Simulation summary

crystal, system, theory, remark, tilt of the tails from the surface normal [degrees]
bare Ru(0001) surface, "ordered monolayer of the thiol C6H5F9S (R-SH → RS* + ½ H2, R = 1H,1H,2H,2H-perfluorohexyl), grafting density 2.27 molecules/nm², 1 per simulation cell", rev-vdW-DF2, this kind of calculation missed its lab check; such tilts were far too large, 63
bare Al(111) surface, "ordered monolayer of the sulfonic acid C10H5F17O3S (R-SO3H → RSO3* + ½ H2, R = 1H,1H,2H,2H-perfluorodecyl), grafting density 2.9 molecules/nm², 1 per simulation cell", rev-vdW-DF2, this kind of calculation missed its lab check; such tilts were far too large, 46